Relaxed structures from a DFT study of Cu on Si's site at the Si core of the 90° Shockley partial in SiC (F-43m)

They can include metastable forms and reference structures, such as a clean host or a free molecule. Learned potentials proposed many of the starting structures, and made any amorphous part.

The defect in the dipole's cell (C288CuSi287, net moment 1 μB), relaxed in r2SCAN:
576
Lattice="15.0888 -15.1411 0.0158 16.9147 15.1411 -0.0209 0 0 12.3218" pbc="T T T"
C 15.716 -12.927 0.012
Si 17.467 -12.285 0.016
C 12.056 -10.417 0.012
C 17.398 -10.397 0.01
Si 13.838 -9.78 0.011
C 8.443 -7.883 0.018
C 13.824 -7.884 0.007
Si 15.609 -7.256 0.007
Si 10.241 -7.243 0.006
C 15.644 -5.364 0.004
C 20.928 -5.379 0.006
Si 22.701 -4.786 0.022
Si 6.614 -4.686 0.014
Si 17.432 -4.735 0.003
C 22.753 -2.899 0.023
C 27.848 -2.917 0.008
C 6.555 -2.788 0.011
Si 2.889 -2.193 0.013
Si 14.024 -2.204 0
C 2.636 -0.307 0.033
C 14.265 -0.315 0.002
Si 0.825 0.322 0.005
Si 6.147 0.387 0.025
Si 10.886 0.479 0.037
C 16.264 2.21 -0.004
C 27.27 2.157 0.006
Si 18.072 2.843 -0.007
Si 29.047 2.828 -0.005
Si 12.79 2.88 -0.004
C 12.845 4.747 0.002
C 18.148 4.733 0
C 23.548 4.682 0.029
Si 25.351 5.33 0.006
Si 9.343 5.384 -0.008
Si 14.617 5.369 0.001
Si 19.948 5.356 0.005
C 9.341 7.241 -0.002
C 14.631 7.248 0.005
C 19.968 7.256 0.003
Si 11.104 7.851 0.02
Si 16.398 7.885 0
Si 21.759 7.892 0.008
C 11.083 9.714 0.047
C 16.366 9.773 -0.004
C 21.741 9.796 -0.002
Si 12.829 10.355 0.006
Si 18.132 10.41 -0.006
C 18.04 12.3 -0.014
Si 14.474 12.907 -0.017
Si 23.543 2.756 0.065
Si 24.524 -2.323 0.17
C 25.057 -0.5 0.607
C 26.592 -0.494 1.316
Cu 8.664 0.424 1.292
C 13.057 -12.936 1.548
C 14.741 -10.407 1.55
C 20.035 -10.366 1.535
Si 16.509 -9.772 1.549
C 11.131 -7.89 1.549
C 16.492 -7.885 1.546
C 21.777 -7.879 1.54
Si 12.93 -7.256 1.548
Si 18.263 -7.251 1.545
C 12.966 -5.354 1.547
C 18.292 -5.368 1.543
Si 20.067 -4.752 1.545
Si 9.365 -4.666 1.517
Si 14.771 -4.732 1.544
C 20.149 -2.868 1.538
C 14.874 -2.839 1.543
C 9.405 -2.743 1.464
Si 11.296 -2.169 1.521
Si 16.692 -2.207 1.536
C 22.17 -0.381 1.488
C 11.617 -0.284 1.544
C 16.924 -0.319 1.521
Si 13.441 0.34 1.536
Si 18.754 0.311 1.496
Si 30.18 0.311 1.512
C 3.272 2.23 1.536
C 13.618 2.22 1.535
C 18.953 2.199 1.526
C 8.436 2.393 1.523
Si 15.409 2.849 1.536
Si 20.79 2.805 1.532
Si 4.996 2.904 1.524
C 15.485 4.734 1.54
C 20.843 4.709 1.542
C 26.244 4.665 1.54
C 10.221 4.787 1.54
Si 6.701 5.403 1.515
Si 11.981 5.377 1.548
Si 17.269 5.368 1.539
C 17.289 7.259 1.541
Si 13.747 7.872 1.548
Si 19.072 7.892 1.541
C 13.716 9.749 1.548
C 19.046 9.789 1.537
Si 15.466 10.395 1.537
Si 20.829 10.435 1.537
C 15.376 12.281 1.524
Si 17.116 12.93 1.524
C 16.896 14.821 1.518
Si 14.819 -12.297 1.552
Si 11.132 -9.806 1.553
Si 23.547 -7.293 1.551
Si 7.545 -7.232 1.561
C 23.543 -5.444 1.559
C 7.551 -5.301 1.551
Si 25.293 -4.838 1.625
C 3.84 -2.808 1.557
Si 21.924 -2.272 1.553
Si 26.967 -2.33 1.555
Si 5.633 -2.14 1.57
C 5.384 -0.251 1.606
Si 3.509 0.346 1.56
Si 26.27 2.726 1.553
Si 10.167 2.925 1.552
Si 22.652 5.328 1.568
C 11.989 7.241 1.556
C 22.667 7.251 1.55
C 25.265 -2.995 1.715
C 24.383 2.107 1.657
Si 23.919 0.232 1.869
Si 8.594 -2.103 3.046
C 29.283 -0.337 3.011
Si 21.337 0.269 3.017
Si 27.405 0.264 2.964
Si 7.58 2.967 3.041
C 15.721 -12.927 3.09
Si 17.471 -12.287 3.094
C 12.052 -10.425 3.09
C 17.398 -10.402 3.089
Si 13.836 -9.784 3.088
Si 19.152 -9.76 3.084
C 8.442 -7.887 3.098
C 13.824 -7.889 3.086
C 19.133 -7.887 3.084
Si 15.609 -7.257 3.085
Si 20.896 -7.271 3.082
Si 10.237 -7.235 3.087
C 15.646 -5.367 3.082
C 20.904 -5.414 3.085
C 10.257 -5.31 3.076
Si 22.67 -4.845 3.092
Si 12.077 -4.705 3.084
Si 17.431 -4.735 3.082
Si 6.654 -4.64 3.098
C 22.676 -3.018 3.089
C 27.852 -2.903 3.102
C 12.153 -2.801 3.084
C 17.533 -2.848 3.077
C 6.649 -2.676 3.101
Si 2.877 -2.197 3.089
Si 14.009 -2.196 3.081
Si 19.323 -2.223 3.075
C 2.641 -0.306 3.083
C 9.116 -0.312 3.09
C 14.249 -0.309 3.084
C 19.541 -0.335 3.053
Si 0.834 0.323 3.069
Si 16.08 0.324 3.07
Si 10.811 0.368 3.107
C 11.012 2.244 3.078
C 16.27 2.211 3.071
C 21.654 2.156 3.095
C 27.245 2.162 3.065
C 5.827 2.352 3.082
Si 18.078 2.84 3.069
Si 29.036 2.817 3.061
Si 12.778 2.858 3.083
C 12.844 4.737 3.085
C 18.153 4.734 3.076
C 23.544 4.68 3.129
C 7.572 4.823 3.064
Si 25.352 5.326 3.088
Si 9.34 5.401 3.075
Si 14.614 5.364 3.083
Si 19.953 5.357 3.082
C 14.629 7.245 3.085
C 9.339 7.255 3.083
C 19.976 7.263 3.08
Si 11.108 7.848 3.102
Si 16.396 7.883 3.081
Si 21.771 7.904 3.086
C 11.093 9.701 3.129
C 16.363 9.771 3.077
C 21.764 9.827 3.078
Si 12.829 10.359 3.094
Si 18.129 10.408 3.074
C 18.033 12.297 3.065
Si 14.469 12.916 3.056
Si 6.039 0.506 3.221
Si 23.531 2.757 3.185
Si 24.358 -2.347 3.267
C 23.843 -0.513 3.732
Si 8.114 0.519 4.331
C 22.302 -0.501 4.403
C 26.736 -0.381 4.548
C 13.041 -12.94 4.623
Si 14.812 -12.302 4.628
C 14.736 -10.411 4.629
C 20.028 -10.361 4.636
Si 11.151 -9.785 4.631
Si 16.505 -9.775 4.628
C 11.142 -7.878 4.624
C 16.489 -7.888 4.626
C 21.775 -7.869 4.628
Si 12.936 -7.25 4.624
Si 18.259 -7.254 4.623
Si 23.546 -7.28 4.639
Si 7.544 -7.236 4.639
C 12.971 -5.352 4.618
C 18.287 -5.374 4.623
C 23.545 -5.426 4.645
C 7.55 -5.307 4.636
Si 20.06 -4.765 4.622
Si 9.366 -4.673 4.631
Si 14.774 -4.73 4.62
C 20.134 -2.89 4.619
C 3.81 -2.833 4.627
C 9.403 -2.752 4.637
C 14.879 -2.839 4.615
Si 21.906 -2.328 4.61
Si 26.962 -2.272 4.632
Si 16.692 -2.205 4.615
Si 5.578 -2.148 4.632
Si 11.29 -2.149 4.647
C 16.921 -0.318 4.607
Si 3.427 0.336 4.646
Si 13.428 0.34 4.643
Si 18.732 0.316 4.596
Si 30.159 0.308 4.57
C 3.255 2.229 4.627
C 13.635 2.222 4.619
C 18.941 2.205 4.613
C 8.434 2.334 4.581
Si 15.418 2.848 4.615
Si 20.771 2.819 4.619
Si 26.34 2.805 4.638
Si 4.979 2.91 4.628
Si 10.189 2.912 4.61
C 15.491 4.735 4.62
C 20.836 4.719 4.626
C 26.28 4.709 4.623
C 10.213 4.776 4.613
Si 22.645 5.339 4.649
Si 6.693 5.413 4.605
Si 11.981 5.374 4.627
Si 17.272 5.366 4.619
C 11.987 7.239 4.639
C 17.289 7.256 4.62
C 22.663 7.256 4.631
Si 13.748 7.869 4.627
Si 19.07 7.886 4.621
C 13.719 9.743 4.628
C 19.039 9.78 4.615
Si 15.465 10.397 4.616
Si 20.817 10.421 4.616
C 15.374 12.287 4.603
Si 17.116 12.932 4.603
C 16.896 14.824 4.583
Si 25.302 -4.825 4.684
C 25.28 -2.973 4.74
C 5.173 -0.284 4.682
C 11.596 -0.265 4.683
C 24.557 2.141 4.742
Si 24.989 0.259 4.954
C 7.797 -0.29 6.011
Si 21.509 0.26 6.046
Si 8.318 -2.143 6.105
C 19.625 -0.336 6.098
C 29.367 -0.339 6.128
Si 16.09 0.324 6.147
Si 27.571 0.263 6.082
C 21.686 2.158 6.136
Si 7.582 2.945 6.119
C 7.573 4.8 6.138
C 18.034 12.298 6.148
Si 14.475 12.908 6.144
C 15.709 -12.927 6.172
Si 17.458 -12.285 6.175
C 12.056 -10.418 6.172
C 17.394 -10.397 6.171
Si 13.838 -9.781 6.171
Si 19.145 -9.74 6.166
C 8.444 -7.885 6.179
C 13.825 -7.885 6.167
C 19.136 -7.866 6.165
Si 15.609 -7.255 6.166
Si 10.243 -7.247 6.166
Si 20.904 -7.247 6.165
C 15.645 -5.363 6.163
C 20.926 -5.375 6.168
C 10.276 -5.338 6.154
Si 22.7 -4.784 6.183
Si 6.602 -4.698 6.175
Si 12.091 -4.718 6.159
Si 17.432 -4.733 6.162
C 22.753 -2.898 6.184
C 27.849 -2.916 6.169
C 6.524 -2.808 6.172
C 12.196 -2.826 6.154
C 17.535 -2.843 6.157
Si 2.878 -2.196 6.174
Si 14.032 -2.198 6.157
Si 19.334 -2.219 6.15
C 2.619 -0.309 6.193
C 14.298 -0.314 6.155
Si 0.815 0.321 6.165
Si 6.037 0.362 6.193
C 16.275 2.212 6.156
C 27.27 2.157 6.167
C 5.87 2.259 6.155
C 11.074 2.352 6.156
Si 18.076 2.844 6.154
Si 23.543 2.756 6.226
Si 29.047 2.827 6.156
Si 12.824 2.902 6.159
C 18.151 4.734 6.161
C 23.548 4.681 6.19
C 12.867 4.767 6.166
Si 25.352 5.329 6.167
Si 9.34 5.393 6.151
Si 14.629 5.38 6.163
Si 19.948 5.355 6.165
C 9.339 7.247 6.16
C 14.637 7.257 6.167
C 19.966 7.252 6.164
Si 11.104 7.855 6.181
Si 16.401 7.889 6.161
Si 21.756 7.886 6.169
C 11.083 9.717 6.208
C 16.365 9.775 6.158
C 21.732 9.787 6.159
Si 12.83 10.356 6.167
Si 18.13 10.409 6.155
Si 24.524 -2.323 6.331
Si 10.916 0.504 6.277
C 25.058 -0.499 6.768
Si 8.816 0.511 7.318
C 26.593 -0.493 7.478
C 9.415 -2.742 7.611
C 22.168 -0.38 7.649
C 8.448 2.323 7.634
C 13.055 -12.937 7.71
Si 14.818 -12.297 7.714
C 14.74 -10.407 7.712
C 20.027 -10.361 7.695
Si 11.133 -9.808 7.714
Si 16.507 -9.772 7.711
C 11.133 -7.893 7.709
C 16.491 -7.884 7.707
C 21.773 -7.874 7.702
Si 12.932 -7.258 7.708
Si 23.545 -7.289 7.712
Si 7.546 -7.233 7.721
Si 18.261 -7.249 7.707
C 12.969 -5.356 7.705
C 18.291 -5.366 7.704
C 23.543 -5.442 7.72
C 7.553 -5.301 7.71
Si 20.066 -4.75 7.707
Si 9.371 -4.668 7.67
Si 14.773 -4.731 7.704
C 20.147 -2.866 7.699
C 3.827 -2.815 7.719
C 14.88 -2.837 7.703
Si 21.923 -2.271 7.714
Si 26.968 -2.329 7.716
Si 11.338 -2.156 7.677
Si 16.695 -2.204 7.697
Si 5.611 -2.144 7.733
C 11.761 -0.3 7.728
C 16.933 -0.317 7.683
Si 3.477 0.343 7.729
Si 13.501 0.329 7.706
Si 18.757 0.312 7.657
Si 30.18 0.311 7.675
C 3.257 2.229 7.697
C 13.647 2.22 7.699
C 18.956 2.2 7.688
Si 26.27 2.726 7.714
Si 20.792 2.805 7.694
Si 4.976 2.91 7.681
Si 15.423 2.851 7.698
Si 10.197 2.952 7.683
C 15.494 4.737 7.702
C 20.844 4.71 7.704
C 26.244 4.664 7.701
C 10.218 4.8 7.7
Si 22.653 5.328 7.729
Si 6.691 5.411 7.674
Si 11.987 5.384 7.704
Si 17.274 5.369 7.701
C 11.989 7.246 7.717
C 17.291 7.26 7.702
C 22.668 7.251 7.711
Si 13.748 7.875 7.708
Si 19.072 7.891 7.702
C 13.716 9.751 7.71
C 19.043 9.787 7.698
Si 15.466 10.396 7.698
Si 20.823 10.43 7.698
C 15.376 12.281 7.686
Si 17.116 12.931 7.687
C 16.897 14.822 7.684
Si 25.293 -4.837 7.787
C 5.315 -0.259 7.777
C 24.382 2.107 7.818
C 25.265 -2.994 7.876
Si 23.918 0.233 8.029
C 9.118 -0.282 9.015
Si 27.405 0.264 9.126
Si 19.15 -9.758 9.247
C 13.824 -7.889 9.248
C 19.131 -7.885 9.246
Si 15.608 -7.257 9.247
Si 20.895 -7.27 9.245
Si 10.239 -7.237 9.245
C 15.645 -5.366 9.244
C 20.903 -5.413 9.247
C 10.262 -5.313 9.23
Si 12.083 -4.711 9.242
Si 17.431 -4.735 9.244
C 22.676 -3.018 9.25
C 12.171 -2.811 9.245
C 17.533 -2.846 9.24
Si 14.025 -2.196 9.244
Si 19.324 -2.222 9.238
Si 8.611 -2.107 9.182
C 19.541 -0.333 9.217
C 29.283 -0.337 9.174
Si 0.834 0.323 9.24
Si 10.87 0.347 9.218
Si 16.102 0.324 9.242
Si 21.337 0.27 9.179
C 11.014 2.238 9.215
C 16.278 2.212 9.238
C 27.245 2.162 9.227
C 5.815 2.36 9.228
Si 18.082 2.842 9.234
Si 29.036 2.817 9.224
Si 12.784 2.857 9.229
Si 7.568 2.959 9.176
C 12.844 4.736 9.242
C 18.156 4.735 9.239
C 7.575 4.811 9.204
Si 25.352 5.326 9.249
Si 9.338 5.404 9.234
Si 14.616 5.364 9.241
Si 19.955 5.359 9.244
C 14.629 7.245 9.246
C 9.338 7.256 9.244
C 19.977 7.265 9.242
Si 16.397 7.884 9.242
Si 21.773 7.906 9.247
C 16.363 9.771 9.239
C 21.767 9.83 9.238
Si 18.129 10.408 9.236
C 18.033 12.297 9.229
Si 14.469 12.916 9.218
C 15.719 -12.927 9.254
Si 17.469 -12.287 9.259
C 12.052 -10.425 9.252
C 17.396 -10.402 9.252
Si 13.836 -9.784 9.251
C 8.443 -7.887 9.258
Si 22.669 -4.844 9.254
Si 6.658 -4.637 9.255
C 27.851 -2.903 9.264
C 6.657 -2.668 9.252
Si 2.877 -2.196 9.255
C 2.64 -0.305 9.263
C 14.293 -0.311 9.262
C 21.655 2.157 9.257
Si 23.532 2.757 9.347
C 23.545 4.681 9.291
Si 11.107 7.848 9.263
C 11.092 9.701 9.291
Si 12.829 10.359 9.256
Si 24.357 -2.347 9.429
Si 6.023 0.51 9.354
C 23.843 -0.513 9.893
Si 8.129 0.519 10.334
C 22.302 -0.501 10.565
C 26.735 -0.381 10.71
Si 30.159 0.308 10.734
C 8.424 2.328 10.697
Si 10.168 2.905 10.739
C 16.896 14.824 10.75
C 13.042 -12.94 10.786
Si 14.813 -12.302 10.792
C 14.736 -10.411 10.792
C 20.032 -10.36 10.796
Si 11.151 -9.784 10.792
Si 16.506 -9.775 10.791
C 11.141 -7.876 10.786
C 16.489 -7.887 10.788
C 21.778 -7.877 10.785
Si 12.936 -7.251 10.787
Si 18.259 -7.254 10.786
Si 23.547 -7.283 10.801
Si 7.545 -7.232 10.799
C 12.971 -5.354 10.782
C 18.287 -5.375 10.785
C 23.545 -5.427 10.806
C 7.555 -5.301 10.794
Si 20.06 -4.765 10.785
Si 25.302 -4.826 10.845
Si 9.373 -4.674 10.781
Si 14.774 -4.732 10.784
C 20.134 -2.891 10.781
C 3.826 -2.824 10.787
C 9.426 -2.755 10.769
C 14.881 -2.841 10.783
Si 21.906 -2.328 10.772
Si 26.962 -2.273 10.794
Si 11.298 -2.178 10.796
Si 16.695 -2.205 10.781
Si 5.604 -2.137 10.796
C 11.568 -0.285 10.82
C 16.928 -0.318 10.782
Si 3.455 0.34 10.819
Si 13.44 0.34 10.793
Si 18.735 0.316 10.764
C 3.264 2.23 10.789
C 13.619 2.219 10.78
C 18.942 2.205 10.778
Si 15.413 2.848 10.776
Si 20.772 2.82 10.782
Si 26.34 2.806 10.799
Si 4.987 2.913 10.786
C 15.486 4.733 10.781
C 20.837 4.72 10.788
C 26.28 4.71 10.784
C 10.211 4.767 10.768
Si 22.646 5.341 10.811
Si 6.7 5.402 10.761
Si 11.976 5.369 10.782
Si 17.271 5.366 10.78
C 11.986 7.234 10.799
C 17.289 7.256 10.781
C 22.665 7.259 10.792
Si 13.746 7.866 10.787
Si 19.071 7.889 10.782
C 13.718 9.741 10.789
C 19.043 9.783 10.776
Si 15.465 10.396 10.777
Si 20.824 10.428 10.776
C 15.374 12.286 10.765
Si 17.117 12.932 10.765
C 25.279 -2.974 10.901
C 5.223 -0.271 10.858
C 24.557 2.141 10.903
Si 24.989 0.259 11.115
C 7.982 -0.304 11.985
Si 8.369 -2.129 12.244
Si 21.51 0.26 12.209
Si 27.57 0.263 12.243
Si 19.152 -9.743 12.329
C 19.138 -7.868 12.327
Si 20.907 -7.253 12.325
C 10.272 -5.332 12.316
Si 12.088 -4.72 12.323
C 12.186 -2.824 12.321
C 17.536 -2.845 12.321
Si 19.335 -2.221 12.313
C 19.628 -0.338 12.262
C 29.364 -0.34 12.289
Si 16.078 0.322 12.313
C 21.686 2.158 12.298
C 5.886 2.264 12.31
C 11.004 2.301 12.309
Si 7.605 2.92 12.286
C 7.582 4.79 12.293
